Computed values

Compound & Symmetry & Case & Theory & Formation energy [eV per atom] & expt. \\
\hline
Mg$_7$Be$_2$(CN$_2$)$_9$ & P$\bar{3}$ & spin polarisation off & r2SCAN+rVV10 & -0.69 & - \\
CsTaS$_4$ & P2$_1$ & - & hybrid DFT (HSE06) & -1.01 & - \\
Pd$_2$SnBi$_2$ & C2/m & - & r2SCAN+rVV10 & -0.30 & - \\
YRhZnSi & Pnma & - & DFT (r2SCAN) & -0.81 & - \\
LaYSiS$_5$ & P2$_1$/c & - & r2SCAN+rVV10 & -1.78 & - \\
Ruddlesden-Popper Sr$_3$Cr$_2$O$_7$ & - & - & DFT (r2SCAN) & -2.75 & - \\
ordered HfI$_{1.5}$Br$_{1.5}$ & P$\bar{6}$2m & - & DFT (r2SCAN) & -1.26 & - \\
Ta$_4$Mo$_2$Fe$_7$ & R$\bar{3}$m & - & DFT (r2SCAN) & -0.07 & - \\
Zr$_3$CoZn & Cmc2$_1$ & - & DFT (r2SCAN) & -0.24 & - \\
Ba$_3$FeTiN$_4$ & P2$_1$/m & - & DFT (r2SCAN) & -0.96 & - \\
YBiSnO6 & Pna21 & - & r2SCAN+rVV10 & -2.15 & - \\
LaMgTiN$_3$ & Fddd & - & DFT (r2SCAN) & -1.54 & - \\
MnFeIn2O6 & Pc & - & DFT (r2SCAN) & -1.80 & - \\
beryllium difluoride (BeF$_2$) & Ia$\bar{3}$d & - & r2SCAN0 & -3.60 & BeF2 (phase not stated): formation enthalpy = -1011.7 kJ/mol (298 K) \\
BaSnSb$_2$S$_6$ & C2/c & - & DFT (r2SCAN) & -0.77 & - \\
Rb$_2$LiSc$_3$S$_6$ & R$\bar{3}$m & - & r2SCAN+rVV10 & -2.01 & - \\